With r²SCAN, we obtain for α-Na2S2 a phonon cutoff frequency of 482 cm⁻¹, a mean phonon frequency of 177 cm⁻¹, a Debye temperature θ_D from the average phonon frequency of 339 K, a maximum phonon gap width Δω_max of 186 cm⁻¹, an E_ZPE of 32.8 meV per atom and a heat capacity per unit mass at constant volume and 298 K of 0.842 kJ/(kg K).
Calculations on Gd2Pd2O5 (P42/m) with r²SCAN yield a phonon cutoff frequency of 617 cm⁻¹, a highest zone-center longitudinal optical phonon frequency of 611 cm⁻¹, a mean phonon frequency of 315 cm⁻¹, a Debye temperature θ_D from the average phonon frequency of 604 K, a maximum phonon gap width Δω_max of 0 cm⁻¹ and an E_ZPE of 58.6 meV per atom.